First-principles data

Calculations on Zn2SiTe4 in I-42m with DFT-r2SCAN yield a density of 5.20 g/cm^3, a ΔE vs. competing phases of 17 meV atom⁻¹ and an E_coh of 2.74 eV per atom.

With vdW-DF3-opt2, we obtain for Nb3Se2 in I4/mmm a density of 7.49 g/cm^3, a ΔE vs. competing phases of 26 meV atom⁻¹ and a DOS(EF) of 0.40 per eV per atom.

With r2SCAN+U, we obtain for CuCrTeO6 in P4_2nm, No. 102 a density of 6.06 g/cm^3, a ΔE vs. competing phases of 5 meV atom⁻¹ and a DOS(EF) of 0.22 per eV per atom.

With DFT-r2SCAN, we obtain for Ge5Te6 in C2/m, No. 12 a density of 6.19 g/cm^3, a ΔE vs. competing phases of 73 meV atom⁻¹, an E_coh of 2.99 eV per atom and a DOS(EF) of 0.56 per eV per atom.

With optB86b-vdW, we obtain for Nb3MoSe8 in Pm, No. 6 a density of 6.52 g/cm^3, a ΔE vs. competing phases of 9 meV atom⁻¹ and a DOS(EF) of 0.75 per eV per atom.

With DFT-PBEsol, we obtain for ScRu2B3 in Cmcm a density of 7.47 g/cm^3, a ΔE vs. competing phases of 6 meV atom⁻¹ and a DOS(EF) of 0.30 per eV per atom.

With DFT-r2SCAN, we obtain for Ca3Mg2Zn9 in Immm a density of 4.68 g/cm^3, a ΔE vs. competing phases of 6 meV atom⁻¹, an E_coh of 1.90 eV per atom and a DOS(EF) of 0.35 per eV per atom.

With r2SCAN+rVV10, we obtain for Hg2Cd2TeSe3 in C2, No. 5 a density of 6.83 g/cm^3, a ΔE vs. competing phases of 35 meV atom⁻¹ and an E_coh of 2.28 eV per atom.